Relaxed structures from a DFT study of an O vacancy holding one H in amorphous In-Mg oxide (In:Mg = 5:1)

They can include metastable forms and reference structures, such as a clean host or a free molecule. Learned potentials proposed many of the starting structures, and made any amorphous part.

A periodic cell (HIn50Mg10O84, charge +1), relaxed in r2SCAN:
145
Lattice="12.3661 0 0 0 12.3661 0 0 0 12.3661" pbc="T T T"
In 11.611 4.085 0.1
In 6.768 11.259 0.153
O 4.344 3.053 0.449
O 11.802 6.141 0.426
In 5.035 5.237 0.533
O 11.312 12.13 0.54
O 9.667 3.495 0.793
O 2.109 1.17 0.859
In 11.003 8.014 1.013
Mg 9.438 1.192 1.116
O 8.697 11.555 1.083
In 2.357 3.284 1.226
In 1.776 9.393 1.27
O 6.779 4.211 1.391
O 3.859 8.748 1.376
In 5.934 2.126 1.742
O 1.623 7.012 1.708
O 8.99 8.349 1.685
Mg 6.896 8.046 1.788
O 6.541 10.012 1.834
O 0.335 3.732 1.882
O 4.617 0.34 2.003
O 12.155 9.59 2.032
O 3.44 4.986 2.095
O 5.599 6.622 2.195
O 7.887 1.713 2.398
In 4.65 10.497 2.414
In 11.661 11.57 2.515
O 2.571 10.854 2.592
In 0.26 5.703 2.679
In 3.498 7.114 2.663
In 8.448 10.217 2.778
In 2.627 0.581 2.923
O 10.426 1.687 2.931
In 9.328 3.516 3.014
O 11.291 7.204 3.041
O 2.348 2.626 3.323
O 0.545 0.504 3.423
In 6.497 5.208 3.378
O 8.563 5.403 3.423
In 12.336 2.521 3.591
O 5.411 3.319 3.631
O 10.029 11.322 3.681
O 2.031 8.396 3.828
In 9.307 7.342 3.895
O 7.45 8.434 3.877
O 11.209 4.349 4.01
Mg 12.224 8.859 3.98
In 8.797 0.688 4.147
In 3.379 4.243 4.124
O 7.588 11.307 4.438
O 1.495 5.353 4.466
O 4.728 10.374 4.55
O 4.049 6.346 4.637
Mg 2.505 10.213 4.559
O 10.394 8.874 4.827
O 8.439 2.723 4.992
O 0.54 10.498 5.049
O 2.749 12.296 4.967
Mg 0.815 0.175 5.422
In 6.553 9.679 5.384
O 6.649 5.139 5.536
In 2.273 7.272 5.529
O 0.421 2.209 5.639
In 6.158 3.003 5.605
Mg 9.702 10.509 5.631
In 12.194 5.034 5.752
In 4.539 12.158 5.847
O 9.171 6.776 6.042
O 4.152 3.918 6.125
O 0.184 7.161 6.179
O 9.645 0.056 6.259
O 6.174 1.058 6.274
In 8.709 4.696 6.254
O 2.681 9.267 6.403
In 4.955 6.078 6.533
Mg 10.744 7.978 6.546
O 5.8 8.105 6.827
O 8.135 9.707 6.864
O 10.632 4.281 7.006
In 0.845 10.116 7.141
In 8.395 1.376 7.196
O 11.009 9.874 7.315
In 11.859 2.59 7.402
O 7.513 3.233 7.381
O 0.46 12.214 7.401
In 2.797 3.188 7.502
O 1.001 4.583 7.517
O 3.004 6.738 7.49
In 7.781 7.598 7.49
O 5.323 11.041 7.459
O 3.618 1.195 7.562
In 4.145 9.367 7.909
Mg 10.91 11.947 7.885
Mg 5.509 0.661 8.217
In 0.829 6.811 8.21
O 8.225 5.659 8.289
O 10.351 1.529 8.388
O 5.458 5.755 8.511
O 11.05 7.099 8.506
O 1.128 2.291 8.714
O 2.604 10.761 8.732
O 7.492 0.211 8.776
In 2.09 0.391 8.836
In 8.136 10.569 8.828
O 0.663 8.882 8.928
In 6.796 4.276 9.109
O 8.638 8.472 9.224
O 5.86 2.256 9.388
O 3.287 4.024 9.433
In 9.943 5.629 9.436
In 10.92 9.045 9.387
O 10.179 11.072 9.545
In 3.759 6.264 9.605
O 3.91 8.488 9.849
In 1.132 4.008 9.927
O 1.58 6.128 9.966
O 11.322 4.264 10.142
H 0.52 12.274 10.119
In 10.389 2.27 10.324
O 8.481 3.329 10.305
In 2.077 9.619 10.387
O 3.289 1.043 10.544
In 7.416 1.423 10.555
In 4.405 2.822 10.746
O 7.852 10.411 10.952
O 6.068 4.48 11.116
O 9.004 6.151 11.256
In 8.3 8.178 11.321
O 9.235 0.915 11.445
O 12.076 2.225 11.508
O 10.357 8.996 11.531
O 3.811 6.504 11.745
In 9.841 11.162 11.67
O 1.133 8.491 11.83
In 0.667 0.395 11.891
O 1.512 4.312 11.946
Mg 4.731 8.525 11.863
O 4.854 10.628 12.011
O 2.003 11.025 12.027
In 8.072 4.5 12.121
In 1.583 6.465 12.075
O 6.188 0.94 12.165
O 6.532 7.82 12.207
In 3.737 12.347 12.277

A periodic cell (HIn50Mg10O84, charge +1), relaxed in HSE06:
145
Lattice="12.3661 0 0 0 12.3661 0 0 0 12.3661" pbc="T T T"
In 11.607 4.09 0.121
In 6.769 11.251 0.151
O 4.339 3.05 0.435
O 11.803 6.149 0.432
In 5.026 5.214 0.532
O 11.333 12.096 0.511
O 9.661 3.528 0.805
O 2.1 1.171 0.852
In 10.995 8.009 1.026
Mg 9.402 1.192 1.119
O 8.701 11.546 1.065
In 2.357 3.28 1.229
In 1.794 9.385 1.271
O 6.77 4.197 1.38
O 3.87 8.74 1.401
In 5.935 2.117 1.735
O 1.639 6.991 1.709
O 9.007 8.356 1.722
Mg 6.885 8.065 1.8
O 0.345 3.739 1.889
O 6.548 10.044 1.859
O 4.6 0.346 1.99
O 12.172 9.577 2.023
O 3.448 4.972 2.099
O 5.606 6.606 2.183
O 7.875 1.698 2.409
In 4.651 10.504 2.416
In 11.674 11.56 2.479
O 2.581 10.847 2.591
In 0.269 5.709 2.682
In 3.505 7.1 2.669
In 8.468 10.221 2.768
In 2.62 0.576 2.921
O 10.419 1.707 2.916
In 9.342 3.524 3.027
O 11.294 7.199 3.053
O 2.356 2.619 3.316
O 0.542 0.493 3.399
In 6.502 5.194 3.363
O 8.56 5.398 3.427
In 12.331 2.511 3.586
O 5.418 3.323 3.628
O 10.05 11.341 3.641
O 2.053 8.382 3.838
In 9.298 7.344 3.895
O 7.441 8.422 3.873
O 11.223 4.346 3.998
Mg 12.209 8.869 3.98
In 8.817 0.69 4.141
In 3.376 4.236 4.125
O 1.492 5.353 4.464
O 7.683 11.256 4.483
O 4.041 6.337 4.642
Mg 2.503 10.203 4.563
O 4.761 10.399 4.551
O 10.37 8.886 4.82
O 8.439 2.698 4.999
O 2.749 12.289 4.96
O 0.551 10.478 5.058
Mg 0.805 0.156 5.413
In 6.559 9.656 5.368
O 6.647 5.126 5.527
In 2.269 7.266 5.536
O 0.365 2.157 5.62
In 6.162 3.002 5.593
Mg 9.632 10.524 5.605
In 12.184 5.048 5.735
In 4.523 12.162 5.859
O 4.141 3.91 6.117
O 9.155 6.789 6.051
O 0.178 7.151 6.192
O 9.649 0.061 6.265
O 6.147 1.067 6.254
In 8.694 4.712 6.278
O 2.683 9.258 6.42
In 4.956 6.073 6.527
Mg 10.738 7.992 6.537
O 5.805 8.094 6.833
O 8.105 9.712 6.884
O 10.626 4.277 6.957
In 0.842 10.107 7.144
In 8.425 1.4 7.189
O 11.011 9.863 7.32
In 11.878 2.619 7.391
O 7.514 3.236 7.383
O 0.477 12.191 7.404
In 2.81 3.21 7.524
O 0.984 4.553 7.487
O 2.98 6.704 7.482
In 7.785 7.613 7.498
O 5.289 11.071 7.479
O 3.611 1.22 7.573
In 4.139 9.397 7.92
Mg 10.92 11.953 7.868
Mg 5.522 0.688 8.2
In 0.817 6.805 8.216
O 8.221 5.669 8.308
O 10.377 1.553 8.382
O 5.425 5.712 8.499
O 11.046 7.097 8.525
O 1.129 2.297 8.721
O 2.594 10.764 8.748
O 7.512 0.232 8.758
In 2.1 0.397 8.829
In 8.15 10.592 8.824
O 0.657 8.876 8.933
In 6.795 4.275 9.114
O 8.635 8.486 9.225
O 5.867 2.259 9.403
In 10.916 9.05 9.377
O 3.272 4.014 9.454
In 9.931 5.654 9.468
O 10.185 11.074 9.537
In 3.75 6.264 9.597
O 3.906 8.486 9.835
In 1.119 3.995 9.947
O 1.574 6.108 9.959
O 11.307 4.277 10.147
H 0.532 12.298 10.12
In 10.389 2.284 10.317
O 8.476 3.324 10.315
In 2.074 9.618 10.384
O 3.306 1.029 10.549
In 7.426 1.416 10.551
In 4.403 2.808 10.742
O 7.853 10.442 10.936
O 6.077 4.488 11.117
O 8.975 6.16 11.265
In 8.301 8.195 11.306
O 9.248 0.927 11.44
O 12.059 2.241 11.518
O 10.348 8.998 11.534
O 3.822 6.489 11.733
In 9.839 11.173 11.656
O 1.194 8.476 11.835
In 0.664 0.409 11.882
Mg 4.73 8.526 11.877
O 1.504 4.313 11.956
O 4.851 10.631 12.044
O 1.992 11.021 12.025
In 8.066 4.495 12.12
In 1.594 6.455 12.077
O 6.231 0.935 12.172
O 6.55 7.892 12.215
In 3.713 12.33 12.279

A periodic cell (In50Mg10O85), relaxed in r2SCAN:
145
Lattice="12.3661 0 0 0 12.3661 0 0 0 12.3661" pbc="T T T"
In 11.627 4.098 0.084
In 6.729 11.242 0.166
O 4.34 3.058 0.434
O 11.787 6.157 0.423
In 5.053 5.262 0.534
O 11.243 12.095 0.626
O 2.096 1.191 0.825
O 9.673 3.507 0.779
Mg 9.44 1.172 1.131
In 10.963 7.997 1.058
O 8.632 11.545 1.118
In 2.35 3.306 1.187
In 1.762 9.39 1.268
O 6.763 4.202 1.389
O 3.839 8.744 1.385
In 5.915 2.124 1.742
O 1.614 6.995 1.704
Mg 6.91 8.016 1.8
O 8.97 8.375 1.754
O 6.497 9.956 1.817
O 0.34 3.765 1.872
O 4.605 0.329 1.994
O 3.45 4.986 2.084
O 12.144 9.58 2.05
O 5.604 6.618 2.239
O 7.867 1.714 2.357
In 4.637 10.486 2.442
O 2.551 10.85 2.599
In 11.604 11.525 2.6
In 0.253 5.712 2.724
In 3.495 7.105 2.662
In 8.346 10.255 2.848
In 2.607 0.584 2.874
O 10.392 1.716 2.933
In 9.337 3.593 2.979
O 11.291 7.218 3.065
O 2.355 2.625 3.278
O 8.57 5.527 3.252
O 0.515 0.52 3.395
In 6.532 5.192 3.395
In 12.306 2.531 3.532
O 5.413 3.318 3.641
O 9.944 11.312 3.74
O 1.995 8.382 3.825
In 9.318 7.402 3.936
O 11.211 4.369 4.023
O 7.474 8.521 3.976
Mg 12.246 8.834 3.991
In 8.709 0.75 4.138
In 3.396 4.224 4.113
O 7.334 11.471 4.329
O 1.513 5.313 4.472
Mg 2.499 10.205 4.545
O 4.038 6.346 4.644
O 4.682 10.339 4.559
O 8.37 2.937 4.849
O 10.46 8.889 4.916
O 2.758 12.322 4.926
O 0.515 10.539 5.024
Mg 0.851 0.206 5.351
In 2.261 7.243 5.521
In 6.559 9.795 5.468
O 0.497 2.366 5.588
In 6.195 3.022 5.619
O 6.685 5.164 5.558
In 12.296 4.824 5.828
Mg 9.949 10.601 5.757
In 4.548 12.173 5.803
O 9.243 6.717 6.044
O 9.589 0.266 6.056
O 4.172 3.92 6.126
O 0.205 7.083 6.186
O 6.155 1.077 6.314
In 8.801 4.619 6.265
O 2.636 9.26 6.357
In 4.985 6.094 6.529
Mg 10.808 7.937 6.584
O 5.857 8.105 6.831
O 8.213 9.764 6.87
O 10.705 4.041 7.029
In 0.868 10.17 7.129
In 8.371 1.251 7.314
In 11.778 2.177 7.303
O 0.404 12.359 7.273
O 7.59 3.163 7.384
In 7.826 7.567 7.434
O 11.09 9.921 7.419
O 5.327 10.977 7.368
In 2.803 3.175 7.493
O 3.108 6.87 7.508
O 3.587 1.177 7.556
O 1.17 4.704 7.56
In 4.103 9.307 7.88
Mg 5.448 0.633 8.235
In 0.893 6.846 8.199
O 8.266 5.607 8.26
O 10.32 1.32 8.517
O 5.477 5.731 8.513
O 11.074 7.064 8.527
O 2.598 10.766 8.611
Mg 11.33 11.887 8.584
O 1.072 2.316 8.653
O 7.412 0.12 8.837
In 2.045 0.403 8.871
O 0.677 8.872 8.921
In 8.124 10.493 8.874
In 6.817 4.247 9.088
O 8.62 8.393 9.215
O 5.872 2.247 9.375
O 3.294 4.02 9.427
In 9.947 5.606 9.457
In 10.948 8.971 9.461
In 3.784 6.291 9.613
O 10.071 10.919 9.674
In 1.117 4.054 9.838
O 3.881 8.526 9.863
O 1.606 6.157 9.967
O 0.386 11.942 10.004
O 11.316 4.248 10.181
O 8.48 3.294 10.31
In 10.386 2.253 10.373
In 1.984 9.773 10.366
O 3.347 1.018 10.503
In 7.401 1.399 10.577
In 4.41 2.83 10.734
O 7.794 10.315 10.998
O 6.077 4.468 11.105
O 8.982 6.122 11.254
In 8.247 8.128 11.311
O 9.209 0.871 11.465
O 12.031 2.173 11.588
O 10.318 8.92 11.577
O 3.806 6.5 11.75
O 1.139 8.525 11.808
In 9.799 11.09 11.761
In 0.595 0.328 11.939
O 1.48 4.312 11.896
Mg 4.696 8.539 11.858
O 4.83 10.627 11.991
In 8.06 4.475 12.124
In 1.562 6.487 12.061
O 2.02 11.042 12.099
O 6.152 0.927 12.164
O 6.491 7.743 12.223
In 3.735 12.363 12.272

A periodic cell (HIn50Mg10O84, charge +1), relaxed in r2SCAN:
145
Lattice="12.3661 0 0 0 12.3661 0 0 0 12.3661" pbc="T T T"
In 11.651 4.141 0.108
In 6.737 11.213 0.106
O 11.834 6.265 0.165
O 4.304 2.976 0.332
In 5.059 5.22 0.5
O 2.148 1.133 0.841
O 9.745 3.591 0.883
In 10.957 8.006 0.93
O 8.754 11.432 0.943
In 2.368 3.294 1.176
Mg 9.607 0.953 1.282
O 6.75 4.083 1.381
O 3.866 8.662 1.423
O 11.4 12.347 1.356
O 8.944 8.312 1.471
In 1.722 9.138 1.596
O 1.654 6.873 1.714
Mg 6.872 8.038 1.706
In 5.995 2.05 1.761
O 6.574 10.029 1.82
O 0.357 3.715 1.898
O 4.646 0.378 2.054
O 3.527 4.928 2.069
O 12.067 9.531 2.078
O 5.691 6.546 2.166
In 4.61 10.501 2.239
O 7.963 1.58 2.382
O 2.497 10.889 2.484
In 8.542 10.142 2.601
In 3.601 7.022 2.653
In 0.303 5.632 2.78
In 2.681 0.593 2.939
O 11.268 7.096 2.933
In 9.401 3.489 3.046
O 8.596 5.391 3.247
In 11.846 11.468 3.188
O 10.448 1.698 3.273
O 2.384 2.645 3.287
In 6.558 5.114 3.364
In 0.038 2.512 3.682
O 5.433 3.276 3.672
O 2.012 8.371 3.732
O 7.589 8.431 3.731
O 9.806 11.269 3.795
O 0.744 0.598 3.943
In 9.345 7.224 3.877
Mg 12.196 8.66 3.959
In 3.444 4.216 4.123
O 11.314 4.343 4.09
In 8.669 0.699 4.254
O 4.71 10.029 4.352
O 1.58 5.342 4.511
Mg 2.565 10.219 4.492
O 7.096 11.529 4.518
O 4.077 6.363 4.616
O 10.396 8.78 4.785
O 0.491 10.383 4.827
O 8.337 2.836 4.912
O 3.18 12.237 4.909
In 6.562 9.444 5.225
In 5.17 11.97 5.406
O 6.699 5.188 5.533
In 2.29 7.273 5.48
In 6.176 3.08 5.677
Mg 9.684 10.401 5.655
Mg 1.702 0.776 5.863
O 0.852 2.669 5.883
In 12.344 4.88 5.883
O 9.217 6.667 6.004
O 0.211 7.123 6.128
O 4.159 3.995 6.158
O 9.425 0.017 6.282
In 8.843 4.589 6.287
O 2.558 9.274 6.298
O 6.091 1.183 6.451
In 4.975 6.073 6.526
Mg 10.768 7.893 6.503
O 5.819 8.063 6.739
O 8.117 9.596 6.737
O 10.751 4.04 6.992
In 0.792 10.284 6.999
O 11.036 9.898 7.176
O 0.322 0.075 7.324
O 3.18 1.299 7.406
In 8.197 1.284 7.356
In 11.852 2.278 7.443
O 7.607 3.255 7.393
In 7.771 7.485 7.448
O 5.31 11.036 7.37
In 2.662 3.321 7.457
O 3.08 6.88 7.475
O 1.076 4.797 7.717
In 4.064 9.422 7.767
Mg 10.75 11.923 7.793
In 0.869 6.979 8.193
Mg 5.151 0.713 8.254
O 8.366 5.623 8.302
O 10.229 1.442 8.457
O 5.55 5.837 8.519
O 11.048 7.122 8.467
O 2.463 10.86 8.456
In 7.873 10.491 8.719
O 7.269 0.136 8.865
O 0.577 9.01 8.893
O 0.973 2.295 8.953
In 2.083 0.468 9.06
In 6.9 4.333 9.121
O 8.517 8.429 9.171
O 5.963 2.389 9.296
In 10.808 9.085 9.278
O 9.894 11.003 9.303
O 3.272 4.12 9.393
In 9.995 5.722 9.57
In 3.802 6.364 9.566
O 3.869 8.631 9.775
In 1.104 4.18 9.88
O 1.618 6.31 9.965
O 3.88 0.982 10.16
O 11.305 4.275 10.221
In 2.029 9.777 10.25
In 10.384 2.264 10.369
O 8.485 3.31 10.389
In 7.391 1.408 10.572
In 4.495 2.979 10.628
O 7.745 10.376 10.886
O 1.831 11.782 11.024
O 6.1 4.537 11.12
H 11.614 11.553 11.149
O 8.932 6.169 11.309
In 8.232 8.2 11.31
O 10.32 8.973 11.405
O 9.232 0.897 11.497
In 9.822 11.159 11.485
O 11.98 2.162 11.652
O 3.825 6.517 11.712
O 1.492 4.358 11.923
Mg 4.582 8.532 11.853
O 1.495 8.73 11.926
In 1.596 6.566 12.035
In 3.77 0.21 12.117
O 6.42 7.91 12.15
O 6.166 0.883 12.172
In 8.118 4.461 12.192
O 4.651 10.7 12.232
In 0.389 0.347 12.267

A periodic cell (HIn50Mg10O84, charge +1), relaxed in HSE06:
145
Lattice="12.3661 0 0 0 12.3661 0 0 0 12.3661" pbc="T T T"
In 11.651 4.168 0.113
O 11.848 6.294 0.146
In 6.733 11.179 0.093
O 4.29 2.991 0.305
In 5.049 5.179 0.495
O 2.151 1.13 0.837
O 9.746 3.687 0.897
In 10.958 8.001 0.942
O 8.761 11.388 0.926
In 2.365 3.292 1.169
Mg 9.605 0.892 1.301
O 6.751 4.052 1.366
O 11.416 12.333 1.374
O 3.896 8.658 1.464
O 8.981 8.283 1.577
In 1.748 9.124 1.615
O 1.679 6.863 1.712
Mg 6.87 8.051 1.712
In 6.016 2.022 1.758
O 6.58 10.05 1.836
O 0.367 3.736 1.895
O 4.64 0.388 2.054
O 3.535 4.918 2.07
O 5.714 6.521 2.14
O 12.091 9.515 2.064
In 4.619 10.512 2.258
O 7.967 1.542 2.377
O 2.515 10.884 2.49
In 8.545 10.14 2.607
In 3.623 7.004 2.651
In 0.333 5.635 2.797
In 2.681 0.593 2.941
O 11.289 7.081 2.941
In 9.429 3.503 3.044
In 11.852 11.457 3.195
O 10.444 1.713 3.262
O 2.388 2.645 3.272
In 6.57 5.093 3.346
O 8.6 5.383 3.29
In 0.039 2.51 3.665
O 5.442 3.277 3.667
O 2.011 8.363 3.742
In 9.342 7.243 3.847
O 7.582 8.458 3.755
O 9.802 11.275 3.79
O 0.741 0.604 3.927
Mg 12.198 8.659 3.946
In 3.448 4.207 4.117
O 11.341 4.331 4.085
In 8.667 0.706 4.254
O 4.715 10.055 4.368
O 1.589 5.335 4.519
Mg 2.563 10.219 4.497
O 4.07 6.365 4.611
O 7.082 11.558 4.55
O 10.402 8.775 4.78
O 0.488 10.384 4.819
O 8.336 2.837 4.902
O 3.176 12.257 4.912
In 6.558 9.466 5.233
In 5.159 11.99 5.418
O 6.686 5.177 5.52
In 2.288 7.269 5.482
In 6.178 3.087 5.667
Mg 9.687 10.399 5.654
Mg 1.687 0.785 5.862
O 0.837 2.664 5.888
In 12.352 4.862 5.882
O 9.213 6.671 5.995
O 4.15 3.993 6.14
O 0.218 7.093 6.149
O 9.42 0.031 6.284
In 8.836 4.595 6.28
O 2.543 9.276 6.313
O 6.077 1.206 6.455
In 4.979 6.077 6.514
Mg 10.78 7.88 6.49
O 5.848 8.05 6.73
O 8.11 9.625 6.739
O 10.745 4.035 6.963
In 0.78 10.293 6.995
O 11.043 9.889 7.172
O 0.312 0.072 7.304
O 3.16 1.323 7.427
In 8.195 1.295 7.351
O 7.612 3.259 7.388
In 7.793 7.498 7.419
O 5.269 11.066 7.373
In 11.855 2.291 7.455
In 2.67 3.339 7.454
O 3.065 6.851 7.457
O 1.064 4.769 7.727
In 4.032 9.472 7.78
Mg 10.751 11.937 7.785
Mg 5.149 0.73 8.249
In 0.866 6.968 8.198
O 8.352 5.631 8.301
O 10.237 1.455 8.463
O 5.51 5.79 8.507
O 11.044 7.118 8.478
O 2.426 10.874 8.466
In 7.908 10.509 8.707
O 7.293 0.143 8.855
O 0.57 8.998 8.905
O 0.936 2.276 8.989
In 2.08 0.481 9.069
In 6.897 4.329 9.117
O 8.515 8.442 9.142
O 5.968 2.381 9.31
In 10.813 9.076 9.274
O 9.919 10.992 9.295
O 3.254 4.101 9.397
In 9.985 5.715 9.561
In 3.794 6.368 9.554
O 3.849 8.639 9.748
In 1.098 4.171 9.883
O 1.625 6.301 9.962
O 3.872 0.979 10.177
O 11.292 4.277 10.226
In 2.012 9.785 10.251
In 10.377 2.261 10.379
O 8.477 3.293 10.399
In 7.391 1.393 10.577
In 4.49 2.975 10.614
O 7.749 10.393 10.859
O 1.802 11.79 11.021
O 6.106 4.538 11.115
In 8.216 8.198 11.247
H 11.604 11.536 11.178
O 8.898 6.17 11.276
O 10.287 8.957 11.405
O 9.229 0.886 11.496
In 9.816 11.151 11.471
O 11.939 2.17 11.69
O 3.846 6.508 11.7
O 1.481 4.361 11.92
Mg 4.564 8.528 11.876
O 1.594 8.727 11.939
In 1.609 6.567 12.032
In 3.758 0.199 12.119
O 6.182 0.856 12.174
In 8.111 4.46 12.179
O 6.44 8.003 12.152
In 0.378 0.366 12.276
O 4.643 10.704 12.25

A periodic cell (HIn50Mg10O84, charge +1), relaxed in r2SCAN:
145
Lattice="12.3661 0 0 0 12.3661 0 0 0 12.3661" pbc="T T T"
In 11.637 4.136 0.083
In 6.704 11.23 0.147
O 11.809 6.261 0.235
O 4.307 2.697 0.446
In 5.247 5.581 0.473
O 2.073 1.074 0.91
O 9.738 3.517 0.881
O 11.276 12.064 0.877
In 10.872 7.986 1
O 8.619 11.577 1.111
Mg 9.541 1.11 1.204
In 2.401 3.341 1.162
O 8.832 8.419 1.317
O 6.719 4.216 1.388
O 3.828 8.597 1.367
In 1.695 9.12 1.552
O 1.614 6.883 1.69
In 5.981 2.16 1.841
Mg 6.885 8.033 1.813
O 6.494 9.949 1.751
O 0.364 3.731 1.864
O 3.606 4.95 2.007
O 12.049 9.491 2.083
O 4.699 0.381 2.241
In 4.533 10.437 2.16
O 7.956 1.744 2.422
O 5.681 6.634 2.358
O 2.456 10.861 2.455
In 0.23 5.655 2.73
In 3.551 7.017 2.686
In 8.337 10.285 2.751
In 2.63 0.574 2.945
O 11.172 7.109 2.981
In 11.808 11.438 3.009
O 10.486 1.662 3.099
In 9.408 3.51 3.08
O 2.384 2.656 3.252
O 8.592 5.428 3.299
In 6.553 5.127 3.428
In 0.07 2.534 3.655
O 5.435 3.292 3.703
O 2.035 8.351 3.727
O 0.657 0.566 3.776
O 7.62 8.522 3.837
O 9.877 11.258 3.805
Mg 12.161 8.644 3.996
In 3.413 4.231 4.105
O 11.293 4.328 4.053
In 9.308 7.228 4.077
In 8.773 0.73 4.242
O 4.725 10.022 4.239
O 7.197 11.518 4.332
O 1.535 5.387 4.448
Mg 2.584 10.197 4.489
O 4.046 6.32 4.644
O 0.487 10.366 4.732
O 10.416 8.761 4.922
O 3.129 12.25 4.88
O 8.411 2.81 4.973
In 5.19 12.02 5.018
In 6.518 9.504 5.421
In 2.282 7.28 5.497
O 6.703 5.136 5.587
In 6.109 3.044 5.72
Mg 9.692 10.398 5.704
O 0.873 2.711 5.798
Mg 1.635 0.732 5.899
In 12.344 4.9 5.858
O 4.123 3.958 6.146
O 9.192 6.644 6.16
O 0.182 7.159 6.156
O 6.038 1.082 6.341
O 2.592 9.256 6.329
O 9.321 12.318 6.298
In 8.797 4.537 6.391
In 4.952 6.023 6.541
Mg 10.728 7.927 6.674
O 5.814 7.995 6.787
In 0.698 10.354 6.831
O 8.178 9.529 6.876
O 5.4 10.857 6.874
O 10.746 4.058 6.95
O 12.336 0.273 7.051
In 11.742 2.263 7.337
O 11.033 9.949 7.304
In 8.052 1.172 7.352
O 3.154 1.28 7.42
O 7.489 3.167 7.43
In 2.594 3.298 7.432
H 1.966 11.46 7.415
O 3.091 6.826 7.468
In 7.697 7.399 7.603
O 1.063 4.848 7.681
In 4.134 9.432 7.765
Mg 10.669 11.977 7.858
Mg 5.011 0.26 8.035
In 0.938 7.033 8.179
O 10.043 1.483 8.436
O 8.379 5.518 8.414
O 5.592 5.793 8.52
O 11.129 7.288 8.633
O 0.9 2.329 8.83
O 0.879 9.131 8.816
In 8.097 10.368 8.892
O 7.199 12.289 8.858
In 2.073 0.47 9.053
O 3.589 11.182 9.057
In 6.831 4.22 9.162
O 3.244 4.155 9.348
O 8.421 8.3 9.348
O 5.802 2.207 9.383
In 3.79 6.318 9.536
In 11.214 9.251 9.482
O 10.079 11.043 9.558
In 9.998 5.879 9.654
O 3.974 8.518 9.743
In 1.05 4.171 9.83
O 1.557 6.297 9.965
O 11.23 4.312 10.233
In 2.305 9.919 10.243
In 10.295 2.287 10.319
O 8.363 3.233 10.443
In 7.33 1.293 10.525
O 1.001 11.648 10.484
O 3.194 1.314 10.627
In 4.388 3.036 10.685
O 5.995 4.501 11.138
O 7.803 10.282 11.057
O 8.954 6.153 11.436
O 9.201 0.838 11.46
In 8.193 8.15 11.482
O 10.494 9.065 11.499
O 11.895 2.168 11.603
O 3.763 6.493 11.678
Mg 4.525 8.443 11.83
O 1.636 8.79 11.848
In 9.831 11.127 11.771
O 1.477 4.339 11.886
In 1.575 6.579 12.009
In 0.484 0.446 12.121
O 6.195 0.878 12.223
In 8.111 4.404 12.211
O 6.319 7.613 12.247
O 4.558 10.821 12.271
In 3.969 0.485 12.356
